First-principles data

Formula & Space group & Case & Method & Remark & Result \\
\hline
ordered Ga₀.₅Al₀.₅N(100) & Pmn2₁ & 4.8 Å thick layer & HSE06@PBE & - & ionization energy 6.33 eV \\
ScAlO₃(11-20) & R3c & 5.0 Å thick layer & DFT (PBE) & - & electron affinity (EA) 2.34 eV \\
hexagonal-diamond Ge & P63/mmc & neutral O interstitial, under +1.2% of biaxial strain in the (0001) plane, 36-atom cell & DFT (PBEsol) & - & computed highest occupied to lowest unoccupied eigenvalue gap 0.000 eV \\
ordered Ge₀.₂₅Si₀.₇₅ & Pmn2₁ & neutral vacant Ge site, biaxial ε_∥ = +1.5% on (001), 32 atoms/cell & AM05 & doubtful & net spin magnetisation per cell 0.220 Bohr magnetons; maximum local spin moment 0.019 Bohr magnetons \\